When the (001) β-tin Si surface (#141) (9.8 Å thick) is calculated with SCC-DFTB (tight binding), the surface energy σ is 0.94 J/m2. As measured, Si (Fd-3m) has a surface energy of 1.23 J/m² ({111} implied).
When the (100) facet of monoclinic sodium lithium cobalt oxide (Na2LiCo3O6) (#12) (18.9 Å thick) is calculated with PBE+U (remark: doubtful: it includes the strain energy of another functional's geometry), the surface energy σ is 0.83 J/m2.
When the (11-20) surface of PbCdSSe (R3m) (6.3 Å film) is calculated with DFT-r2SCAN (remark: doubtful: it includes the strain energy of another functional's geometry), the surface energy σ is 0.35 J/m2.
We ran PET-OMat-S+D3(BJ) (machine-learned potential) on the (100) tetragonal ordered In0.8Al0.2As surface (#119) (6.4 Å thick) and found that its surface energy σ is 0.73 J/m2.
When the (0001) β-Sn3N4 surface (3.4 Å thick) is calculated with DFT-PBEsol, the surface energy σ is 0.90 J/m2.
When the (10-10) hcp Pd surface (#194) (14.4 Å thick) is calculated with PET-OMat-S (machine-learned potential), the surface energy σ is 1.28 J/m2. In the lab, Pd (fcc, Fm-3m) shows a mean surface energy of 2.1 J/m².
We ran PBE+D3(BJ) on the (10-10) WZ InP surface (3.6 Å thick) (remark: doubtful: it includes the strain energy of another functional's geometry) and found that its surface energy σ is 0.63 J/m2. Experiment gives InP (F-43m) a surface energy of 0.86 J/m² ((110) face, fracture surface energy).
When the (10-10) wurtzite AlSb surface (3.8 Å thick) is calculated with DFT-PBE, the surface energy σ is 0.42 J/m2.
We ran PBE+D4 on the (10-10) surface of wurtzite ZnO (P63mc) (5.7 Å film) (remark: doubtful: it includes the strain energy of another functional's geometry) and found that its surface energy σ is 1.03 J/m2.
When the (101) CuAl2-type Ta2Ni surface (#140) (3.8 Å thick) is calculated with PET-OMat-S (machine-learned potential), the surface energy σ is 2.67 J/m2.
We ran DFT-PBEsol on the (10-10) rhombohedral Ge1 Mg1 N2 surface (#166) (4.3 Å thick) and found that its surface energy σ is 2.40 J/m2.
We ran DFT-PBE on the (11-20) trigonal Ge1 S1 Sn2 Te2 surface (#156) (8.4 Å thick) (remark: doubtful: it includes the strain energy of another functional's geometry) and found that its surface energy σ is 0.15 J/m2.